formula	symmetry	case	method	remark	result
Ga6P2AsSb3	P3m1	-	r²SCAN	-	elastic stiffness coefficient c44 32.39 GPa; ν (Hill average) 0.238; calculated Vickers hardness (empirical relation) 6.044 GPa; speed of sound (longitudinal, polycrystalline) 4.771 km/s; polycrystalline shear wave velocity 2.798 km/s; Debye temperature from elastic wave velocities 316.2 K
FeCaRbCsH6	No. 156	-	PET-OMat-S (machine-learned potential)	-	elastic stiffness coefficient c44 12.73 GPa; ν (Hill average) 0.195; speed of sound (longitudinal, polycrystalline) 3.532 km/s; polycrystalline shear wave velocity 2.174 km/s; Debye temperature from elastic wave velocities 266.5 K
AlHg2CuSe4	No. 121	-	PET-OMat-S (machine-learned potential)	-	elastic stiffness coefficient c44 27.51 GPa; ν (Hill average) 0.331; speed of sound (longitudinal, polycrystalline) 3.453 km/s; polycrystalline shear wave velocity 1.735 km/s; Debye temperature from elastic wave velocities 195.1 K
SnCdCl6	No. 149	-	MACE-MPA-0 (machine-learned potential)	-	elastic stiffness coefficient c44 8.53 GPa; ν (Hill average) 0.310; speed of sound (longitudinal, polycrystalline) 3.060 km/s; polycrystalline shear wave velocity 1.605 km/s; Debye temperature from elastic wave velocities 180.0 K
CuTa4Ti5	No. 123	-	MACE-MPA-0 (machine-learned potential)	-	elastic stiffness coefficient c44 43.43 GPa; ν (Hill average) 0.442
BiZnSrH	No. 156	-	PET-OMat-S (machine-learned potential)	-	elastic stiffness coefficient c44 24.04 GPa; ν (Hill average) 0.246; speed of sound (longitudinal, polycrystalline) 3.272 km/s; polycrystalline shear wave velocity 1.899 km/s; Debye temperature from elastic wave velocities 220.4 K
IrZrAs	No. 129	-	PET-OMat-S (machine-learned potential)	-	elastic stiffness coefficient c44 36.23 GPa; ν (Hill average) 0.391
AlAuSc2	No. 123	-	GGA-PBEsol	-	elastic stiffness coefficient c44 65.99 GPa
ordered Zn0.6Mg0.4S0.8Se0.2	No. 119	-	SevenNet-l3i5+D3(BJ) (machine-learned potential)	-	elastic stiffness coefficient c44 27.29 GPa; ν (Hill average) 0.355; speed of sound (longitudinal, polycrystalline) 5.221 km/s; polycrystalline shear wave velocity 2.477 km/s; Debye temperature from elastic wave velocities 299.8 K
Pd2NiCo	No. 187	-	EAM (force field)	-	elastic stiffness coefficient c44 38.95 GPa; ν (Hill average) 0.362; speed of sound (longitudinal, polycrystalline) 4.719 km/s; polycrystalline shear wave velocity 2.196 km/s; Debye temperature from elastic wave velocities 311.3 K
Sr2IrGe	R3m	-	MACE-MPA-0 (machine-learned potential)	-	elastic stiffness coefficient c44 6.14 GPa; ν (Hill average) 0.334
Mg2SrP2O8	No. 147	-	MACE-MPA-0 (machine-learned potential)	-	elastic stiffness coefficient c44 24.89 GPa; ν (Hill average) 0.327; speed of sound (longitudinal, polycrystalline) 6.209 km/s; polycrystalline shear wave velocity 3.152 km/s; Debye temperature from elastic wave velocities 428.6 K
ordered Ti0.5Zr0.5S1.75Se0.25	No. 156	-	PET-OMat-S+D3(BJ) (machine-learned potential)	-	elastic stiffness coefficient c44 16.32 GPa; ν (Hill average) 0.221
ordered Cd0.4Hg0.6Te	No. 119	-	GGA-PBEsol	-	elastic stiffness coefficient c44 19.81 GPa; ν (Hill average) 0.350; speed of sound (longitudinal, polycrystalline) 2.919 km/s; polycrystalline shear wave velocity 1.402 km/s; Debye temperature from elastic wave velocities 144.2 K
In3CuLu4	No. 123	-	PET-OMat-S (machine-learned potential)	-	elastic stiffness coefficient c44 44.82 GPa; ν (Hill average) 0.275; speed of sound (longitudinal, polycrystalline) 3.317 km/s; polycrystalline shear wave velocity 1.848 km/s; Debye temperature from elastic wave velocities 213.2 K
Ni4Ir3RuGe4	No. 156	-	PET-OMat-S (machine-learned potential)	-	elastic stiffness coefficient c44 14.15 GPa; ν (Hill average) 0.441; speed of sound (longitudinal, polycrystalline) 3.925 km/s; polycrystalline shear wave velocity 1.273 km/s; Debye temperature from elastic wave velocities 180.6 K
Sc2ZnO	No. 166	on the lattice of MgSc2O	SevenNet-l3i5 (machine-learned potential)	-	elastic stiffness coefficient c44 43.26 GPa; ν (Hill average) 0.313; speed of sound (longitudinal, polycrystalline) 6.748 km/s; polycrystalline shear wave velocity 3.523 km/s; Debye temperature from elastic wave velocities 453.9 K
PbTa2O6	P-31m	-	MACE-MPA-0 (machine-learned potential)	-	elastic stiffness coefficient c44 37.00 GPa; ν (Hill average) 0.314; speed of sound (longitudinal, polycrystalline) 4.491 km/s; polycrystalline shear wave velocity 2.338 km/s; Debye temperature from elastic wave velocities 316.0 K
CdTi4C3	No. 194	-	PET-OMAD-S (machine-learned potential)	-	elastic stiffness coefficient c44 63.85 GPa; ν (Hill average) 0.254; speed of sound (longitudinal, polycrystalline) 6.717 km/s; polycrystalline shear wave velocity 3.857 km/s; Debye temperature from elastic wave velocities 553.1 K
ordered Zr0.5Ti0.5GeSe	No. 99	-	r²SCAN	-	elastic stiffness coefficient c44 73.33 GPa; ν (Hill average) 0.228; speed of sound (longitudinal, polycrystalline) 5.547 km/s; polycrystalline shear wave velocity 3.293 km/s; Debye temperature from elastic wave velocities 412.5 K
Pd2Pt2Fe7Mn3	No. 99	-	SevenNet-l3i5 (machine-learned potential)	not the ground state	elastic stiffness coefficient c44 79.80 GPa; ν (Hill average) 0.369; speed of sound (longitudinal, polycrystalline) 5.301 km/s; polycrystalline shear wave velocity 2.413 km/s; Debye temperature from elastic wave velocities 348.7 K
ordered In0.25Ga0.75Sb0.5As0.5	No. 156	-	PET-OMAD-S (machine-learned potential)	-	elastic stiffness coefficient c44 22.65 GPa; ν (Hill average) 0.286; calculated Vickers hardness (empirical relation) 3.786 GPa; speed of sound (longitudinal, polycrystalline) 3.890 km/s; polycrystalline shear wave velocity 2.131 km/s; Debye temperature from elastic wave velocities 235.9 K
Cd2HgS2Se	No. 156	-	MACE-MPA-0 (machine-learned potential)	-	elastic stiffness coefficient c44 11.25 GPa; ν (Hill average) 0.371; speed of sound (longitudinal, polycrystalline) 3.335 km/s; polycrystalline shear wave velocity 1.508 km/s; Debye temperature from elastic wave velocities 167.1 K
Co2Pt4AuCu	P4mm	-	EAM (force field)	-	elastic stiffness coefficient c44 69.38 GPa; ν (Hill average) 0.388; speed of sound (longitudinal, polycrystalline) 4.000 km/s; polycrystalline shear wave velocity 1.710 km/s; Debye temperature from elastic wave velocities 240.8 K
SnAl2BaO6	No. 123	-	SevenNet-0 (machine-learned potential)	-	elastic stiffness coefficient c44 41.24 GPa; ν (Hill average) 0.419
TiP	No. 225	-	r²SCAN	-	elastic stiffness coefficient c44 63.41 GPa; ν (Hill average) 0.245; speed of sound (longitudinal, polycrystalline) 7.843 km/s; polycrystalline shear wave velocity 4.560 km/s; Debye temperature from elastic wave velocities 604.4 K
AgCrTi2	No. 123	on the lattice of Zr2CrAg	MACE-MPA-0 (machine-learned potential)	doubtful: it relaxed to a cell whose proportions differ from the given one's by over 8%	elastic stiffness coefficient c44 17.16 GPa; ν (Hill average) 0.266; speed of sound (longitudinal, polycrystalline) 3.415 km/s; polycrystalline shear wave velocity 1.928 km/s; Debye temperature from elastic wave velocities 240.0 K
HfSc2CdO6	No. 187	-	SevenNet-0 (machine-learned potential)	-	elastic stiffness coefficient c44 37.84 GPa; ν (Hill average) 0.421
Sn2Sc2Ba2O	No. 139	-	GGA-PBEsol	-	elastic stiffness coefficient c44 19.47 GPa; ν (Hill average) 0.224; speed of sound (longitudinal, polycrystalline) 3.847 km/s; polycrystalline shear wave velocity 2.294 km/s; Debye temperature from elastic wave velocities 253.0 K
AuKC2N2	No. 166	-	PET-OMAD-S (machine-learned potential)	-	elastic stiffness coefficient c44 7.37 GPa; ν (Hill average) 0.255
AgRh2Fe	No. 123	-	SevenNet-0 (machine-learned potential)	not the ground state; doubtful: it relaxed to a cell whose proportions differ from the given one's by over 8%	elastic stiffness coefficient c44 65.53 GPa; ν (Hill average) 0.344; speed of sound (longitudinal, polycrystalline) 4.535 km/s; polycrystalline shear wave velocity 2.213 km/s; Debye temperature from elastic wave velocities 299.5 K
Al3CoW2	No. 166	-	SevenNet-l3i5 (machine-learned potential)	-	elastic stiffness coefficient c44 91.14 GPa; ν (Hill average) 0.333; speed of sound (longitudinal, polycrystalline) 6.034 km/s; polycrystalline shear wave velocity 3.020 km/s; Debye temperature from elastic wave velocities 420.6 K